## bare Si(001)-2×1, band of the symmetric Si-C stretch of C bonded to four Si (mixed with the motion of the slab's own bonds; skeletal bend at C bonded to four Si; one mode per cell) at the reacting site after the step SiH2Cl2(g) → SiHCl2* + H* (at the two atoms of one dimer (bare Si and bare C)), cell covering 2.4 square nanometres
rev-vdW-DF2 results
remark: the product may have lower forms
d_avg of the bonds involved in the stretching mode: 1.972 Å

## clean Al(111) surface, band of the antisymmetric C-H stretch of CH3 bonded to N (4 modes per cell) at the reacting site before the step SiMe3* → SiMe2* + Me* (earlier: SiMe3(NMe2) dissociates at its bond to NMe2), cell covering 1.1 square nanometres
rev-vdW-DF2 results
d_avg of the bonds involved in the stretching mode: 1.105 Å

## (0001) face of beta-Si3N4 carrying 6.0 NH2 sites and 6.0 NH sites per nm², band of the antisymmetric N-H stretch of hydrogen-bonded NH2 bonded to Si (one mode per cell) at the reacting site after the step Ru(chd)(CO)3 → Ru(chd)(CO)2* + CO (chd = 1,3-cyclohexadiene), cell covering 1.5 square nanometres
r²SCAN+rVV10 results
remark: the product may have lower forms
d_avg of the bonds involved in the stretching mode: 1.008 Å
longitudinal Cartesian force constant between the bonded atoms: 42.9 eV/Å²
hydrogen-bond H···acceptor distance (N or O acceptor): 2.19 Å

## α-cristobalite SiO2(101) slab bearing 4.9 single silanols (≡Si-OH) per square nanometer of surface, band of the C-C stretch of CH3 bonded to C (mixed with the rock of CH3 bonded to C; the lower in wavenumber of 2 such; 3 modes per cell) at the reacting site after the step O-H* + Hf(OEt)4 → O-Hf(OEt)3* + EtOH, cell covering 1.6 square nanometres
rev-vdW-DF2 results
remark: the product may have lower forms
d_avg of the bonds involved in the stretching mode: 1.521 Å

## O/Ru(0001) at θ = 1/4 ML, hcp hollow sites, (2×2), band of the antisymmetric C-H stretch of CH3 bonded to C (the higher in wavenumber of 2 such; one mode per cell) at the reacting site after the step ZnEt2 → ZnEt* + Et*, cell covering 1.0 square nanometres
PBEsol results
remark: the product may have lower forms
d_avg of the bonds involved in the stretching mode: 1.102 Å

## clean Mo(110) surface, band of the C-H stretch of CH3 bonded to Mo and Si (the higher in wavenumber of 2 such; 2 modes per cell) at the reacting site after the step SiMe3(NMe2) → SiMe3* + NMe2*, cell covering 1.1 square nanometres
rev-vdW-DF2 results
remark: the product may have lower forms
d_avg of the bonds involved in the stretching mode: 1.103 Å

## hydroxylated α-Al2O3(0001), with 15.3 bridging OH per nm², band of the antisymmetric C-H stretch of CH3 bonded to Al (4 modes per cell) at the reacting site after the step O-SiMe3* + AlMe3 → O-AlMe2* + SiMe4 (earlier: SiMe3(NMe2) binds at O-H and loses NMe2 as HNMe2), 1.4 nm² cell
r²SCAN+rVV10 results
remark: the product may have lower forms
d_avg of the bonds involved in the stretching mode: 1.098 Å
longitudinal Cartesian force constant between the bonded atoms: 29.3 eV/Å²

## clean Cu(110) surface, band of the antisymmetric N-C stretch of CH3 bonded to N (mixed with the rock of CH3 bonded to N; one mode per cell) at the reacting site after the step SiMe3(NMe2) → SiMe3* + NMe2*, cell covering 1.1 square nanometres
r²SCAN+rVV10 results
remark: the product may have lower forms
d_avg of the bonds involved in the stretching mode: 1.462 Å
longitudinal Cartesian force constant between the bonded atoms: 18.6 eV/Å²
band composition (share of the assigned motion): 66 %